Simulation summary

Crystal	Symmetry	Case	Theory	Remark	Result	expt.
orthorhombic La2Ni2Ga (100)	Cmmm	slab thickness = 3.9 Å	optB88-vdW	doubtful: it includes the strain energy of another functional's geometry	surface energy per unit area 1.3 J m⁻²	-
tetragonal Au2Al	I4_1/amd	-	r²SCAN	-	calculated band gap 0.0 eV	Au2Al (phase not stated): band gap 0 eV (metallic, no gap)
orthorhombic In6P4SbAs	C222	-	GGA-PBEsol	-	heat of formation -0.2 eV/atom	-
Na2MgZrSe4	P2/m	neutral Zr vacancy, 32-atom cell	GGA-PBEsol	doubtful: the moment doesn't fit the electron count, so bands are partly filled on this k-mesh	calculated widest band gap in the vicinity of the Fermi level 1.149 eV; calculated energy of the lowest unoccupied state relative to the highest occupied state 0.000 eV	-
rhombohedral Au3In3Sn (10-11)	R-3	slab thickness = 13.1 Å	HSE	-	workfunction 4.2 eV	-
monoclinic MgSnGeO3	Cm	-	r²SCAN	-	hole eff. mass (directional harmonic avg.) 1.752 m₀; median of the energy distribution of optical transitions 5.532 eV	-
Ba3LaO4	C2/m	-	HSE	-	near-Fermi-level density of states (DOS, window half-width ≈ 0.4 eV) 0.209 states/eV per atom	-
orthorhombic Co2CuAgAl4	C222	-	r2SCAN+rVV10	-	near-Fermi-level density of states (DOS, window half-width ≈ 0.4 eV) 0.154 states/eV per atom; excess enthalpy over a mechanical mixture of Cmme CoCuAl2 and Cmme CoAgAl2 11.85 meV atom⁻¹	-